crystal	space group	system	theory	result
SrNbNO2	P4mm	+1.5% shear strain between [100] and [001]	optB88-vdW	ΔE vs. the undeformed cell 0.690 meV atom⁻¹; shear stress σs 1.053 GPa
CrAs2	C2/m	+1.5% uniaxial strain along [001]	PET-OMat-S (machine-learned potential)	ΔE vs. the undeformed cell 2.273 meV atom⁻¹; σ_uniaxial (tensile > 0) 3.084 GPa